{"compound": "GaAgCa₂Te₄", "space_group": "I-42m", "method": "ensemble Monte Carlo (on r2SCAN's valleys corrected by HSE06)", "remark": "with the atoms held under strain", "transient electron drift velocity averaged over the initial 50 nm at 20 kV/cm [10⁷ cm/s]": 0.54, "electron drift velocity at 20 kV/cm [10⁷ cm/s]": 0.607}